crystal  space group  case  functional  remark  result
bare (100) face of TiN  -  reaction HfCl4 → HfCl3* + Cl* at a full inhibitor layer of bis(dimethylamino)dimethylsilane (bound by SiMe2(NMe2)2 → SiC4H12N* + C2H6N*; 1.1 per nm²), 1.78 nm² surface unit cell  r2SCAN+rVV10  not checked against measurements; includes a rearrangement of the surface; its electronic state is in doubt; other bonds change too  energy change of reaction from isolated reactants to adsorbed products -2.60 eV
the gas-phase dissociation Me2SO → CH3SO + CH3  -  parent molecule: dimethyl sulfoxide  PBE0-D3(BJ)//ωB97X-D3(BJ)  not checked against measurements  dissociation energy at 0 K 2.17 eV
gas-phase reaction Co(CO)2(NO)(OH2) → Co(CO)2(NO) + H2O  -  -  a collision-limit estimate on r2SCAN-D4//PBE0-D3(BJ)  not checked against measurements; the program warned about an electronic state  upper bound on log10(k∞/s⁻¹) at 200 °C 10.3; upper bound on log10(k∞/s⁻¹) at 300 °C 11.5; upper bound on log10(k∞/s⁻¹) at 400 °C 12.3
ZrSb2  Pnnm  r2SCAN structure, axes c < a < b  HSE06 + Boltzmann transport with a constant mean free path  the same calculation in r2SCAN missed its lab check; the mean Hall coefficient's sign depends on the scattering that is assumed; so anisotropic that a polycrystal's value can lie far from the mean  weak-field ordinary Hall coefficient at 295 K with the magnetic field along the a axis 43.7 ×10⁻¹⁰ m³/C; ordinary low-field Hall coefficient RH for B ∥ b at 295 K (negative for electrons) 27.4 ×10⁻¹⁰ m³/C; ordinary weak-field Hall coefficient at 295 K with the field along the c axis (negative for electron-like carriers) -42.7 ×10⁻¹⁰ m³/C; direction-averaged initial slope dρ_H/dB of the ordinary Hall resistivity at 295 K (negative if electron-like) 9.50 ×10⁻¹⁰ m³/C